1. clean Rh(111), C atom (in C5H5; bonded to H and 2 C, and to Rh of the surface; one of 5 alike) of reacted RuCp2 (split into C5H5Ru (on Rh) and C5H5 (on Rh)), adsorption density 1.01 nm⁻²: PBEsol ΔSCF on r²SCAN+rVV10 geometries (remark: its lab check passed, but had no case like this; other products may be lower) core-level C 1s binding energy (from the Fermi level, calibrated to one measured line) 284.28 eV
2. palladium interstitial in amorphous Ti35Al15N50, initial guess: largest voids, structure relaxed, mean across sites: PBEsol on r²SCAN geometries (remark: not checked against measurements; a learned potential made the glass; the glass settled further at some sites) solution energy (against bulk Pd) 0.57 eV
3. zinc-blende GaP (F-43m), Ta on Ga's site, in its lowest form at each charge: HSE (remark: not checked against measurements) isotropic principal value of the elastic dipole (positive if it expands the crystal) (charge 0) 3.9 eV
4. a free-standing (101) film of 6 cation layers cut from anatase (I41/amd) TiO2, 2×1 cell, bare, doped with 2 Lu for Ti and 1 O vacancy per 39 Å² cell, dopants in the second cation layer: one-shot HSE06 on r²SCAN+rVV10 orbitals and geometries (remark: not checked against measurements; one-shot gaps come out too wide in this compound; the k-mesh can miss a band edge; 4f levels left out) electron affinity (face near the dopants) 3.77 eV, electron affinity (far face) 4.11 eV, theoretical band gap (counting any surface states) 4.3 eV
5. gas-phase dissociation Ti(NMe2)3(OSiH3)⁻ → Ti(NMe2)3⁻ + SiH3O: ωB97M-V//ωB97X-D3(BJ) (remark: not checked against measurements; a ground state's spin is unsure) dissociation energy at 0 K 5.85 eV
6. clean Al(111), Si atom (in SiH3; bonded to 3 H, and to Al of the surface) of the adsorbed product of the step SiH3(NiPr2) → SiH3* + NiPr2*, adsorption density 0.91 nm⁻²: r²SCAN ΔSCF on r²SCAN+rVV10 geometries (remark: not checked against measurements; the product may have lower forms) core-level Si 2p3/2 binding-energy shift (relative to Si bonded to 3 H and N in gaseous SiH3(NiPr2), after adding the adsorbate-free surface's work function) -2.97 eV, initial-state part of the Si 2p3/2 shift (relative to Si bonded to 3 H and N in gaseous SiH3(NiPr2), after adding the adsorbate-free surface's work function) -0.16 eV, final-state (screening) part of the Si 2p3/2 shift (relative to Si bonded to 3 H and N in gaseous SiH3(NiPr2), after adding the adsorbate-free surface's work function) -2.81 eV
7. amorphous In-Ga-Zn oxide (In:Ga:Zn = 2:1:3), Zn atom (neighbours O at 1.90, 1.91, 2.04, 2.19 and 2.43 Å; nearest metal Zn at 2.58 Å; 2.49 Å from the defect) at interstitial H (charge +1; as a hydroxyl; nearest metals Zn at 2.4 Å, Zn at 2.5 Å, In at 2.5 Å, Ga at 2.7 Å and In at 2.7 Å): LAK ΔSCF on r²SCAN geometries (remark: not checked against measurements; a learned potential made the glass; includes a lasting rearrangement of the glass; without the cell's charged background, about 0.2 eV higher per unit of positive charge) core-level Zn 2p binding-energy shift (relative to its element's mean in the defect-free film) -0.01 eV
8. aqueous-phase oxidation of InCl2(H2O)-PH2 (a model cluster for InP) with Br2 at the In-P bond, 3 extra explicit H2O, [etchant] = 1 M, multistep oxidation, not the lowest path found: ωB97M-V/SMD//B3LYP-D4 (remark: this method missed its lab check; rough, as a constrained structure stands in for a saddle; the metal has fewer neighbors than in many solids, so may react far more easily than its film; the metal may hold too few waters; ωB97M-V's barriers on metals are below measured ones) Gibbs energy barrier at 25 °C (largest rise from the reactants or any minimum reached first) 19.5 kJ/mol